According to PET-OMat-S (machine-learned potential), AuPd5Sn6 (space group P-3m1) (remark: without LO-TO splitting) has a highest zone-center phonon frequency of 196 cm⁻¹.
At the PET-OMAD-S (machine-learned potential) level, ScAl4N5 (space group Imm2) (remark: without LO-TO splitting) shows a highest zone-center phonon frequency of 770 cm⁻¹.
According to MACE-MPA-0 (machine-learned potential), cubic BeZrIrAl (space group F-43m) (remark: without LO-TO splitting) has a highest zone-center phonon frequency of 380 cm⁻¹.
At the SevenNet-0 (machine-learned potential) level, orthorhombic TaAl2O4 (space group Imma) (remark: without LO-TO splitting) shows a highest zone-center phonon frequency of 629 cm⁻¹.
According to MACE-MPA-0 (machine-learned potential), UPt4B (space group P6/mmm) (remark: without LO-TO splitting) has a highest zone-center phonon frequency of 568 cm⁻¹.
According to PBEsol, InAlS3 (space group R3c) (remark: without LO-TO splitting) has a highest zone-center phonon frequency of 366 cm⁻¹.
At the PBEsol level, orthorhombic NaAgF2 (space group Pmma) (remark: without LO-TO splitting) shows a highest zone-center phonon frequency of 360 cm⁻¹.
According to SevenNet-l3i5 (machine-learned potential), hexagonal CaBi2HfO6 (space group P-6m2) (remark: without LO-TO splitting) has a highest zone-center phonon frequency of 657 cm⁻¹.
According to r2SCAN, tetragonal Co3Pd5 (space group P4/mmm) (remark: without LO-TO splitting) has a highest zone-center phonon frequency of 244 cm⁻¹.
According to rigid-ion Morse (force field), cubic SrNi3O4 (space group Pm-3n) (remark: without LO-TO splitting) has a highest zone-center phonon frequency of 677 cm⁻¹.
At the MACE-MPA-0 (machine-learned potential) level, orthorhombic Ta3W3Ti2 (space group Immm) (remark: without LO-TO splitting) shows a highest zone-center phonon frequency of 221 cm⁻¹.
According to PET-MAD-S 1.6 (machine-learned potential), InAgTeSe (space group P2/m) (remark: without LO-TO splitting) has a highest zone-center phonon frequency of 175 cm⁻¹.